Crystal  Space group  Theory  mh* (ab plane) [mₑ]  Hole effective mass along the c axis [mₑ]
NaBaYCl6  P-31c  r2SCAN+rVV10  15  3.9